Q: What does vdW-DF-cx give for InGaAlBP4 (#8) (remark: doubtful: it includes the strain energy of another functional's geometry)?
A: The mixing enthalpy with respect to Cm Ga2AlBP4 and Cm In2AlBP4 is 5.116 meV per atom.